Ca1 Cu2 S4 Si1 (I-42m, tetragonal)
functional: DFT (PBEsol)
directionally averaged hole effective mass (harmonic mean): 0.768 mₑ
Voigt–Reuss–Hill shear modulus: 15.71 GPa
VRH-averaged elastic modulus E: 43.77 GPa
elastic stiffness c11: 113.1 GPa
elastic stiffness c12: 79.26 GPa

Be1 Hg1 Te4 Zn2 (I-4, tetragonal)
functional: mTASK
directionally averaged hole effective mass (harmonic mean): 0.249 mₑ

magnesium boron nitride (P63/m, hexagonal)
functional: AM05
directionally averaged hole effective mass (harmonic mean): 1.955 mₑ
energy per atom referenced to the P4/mmm structure: -58.94 meV/atom

HfGe4SiN8 (R3m)
functional: DFT (PBEsol)
directionally averaged hole effective mass (harmonic mean): 0.948 mₑ
Voigt–Reuss–Hill shear modulus: 141.1 GPa
VRH-averaged elastic modulus E: 349.4 GPa
elastic stiffness c11: 444.6 GPa
elastic stiffness c12: 132.3 GPa

Cs1 Li2 Rb1 Se4 Ti1 (P2, monoclinic)
functional: AK13
directionally averaged hole effective mass (harmonic mean): 1.537 mₑ

Eu1 I1 O4 Y2 (P4/mmm, tetragonal)
functional: r2SCAN meta-GGA
remark: doubtful
directionally averaged hole effective mass (harmonic mean): 1.940 mₑ

CdZn4Se2Te3 (R3m)
functional: optB88-vdW
directionally averaged hole effective mass (harmonic mean): 0.161 mₑ

magnesium molybdate (Cmcm, orthorhombic)
functional: TASK
directionally averaged hole effective mass (harmonic mean): 1.386 mₑ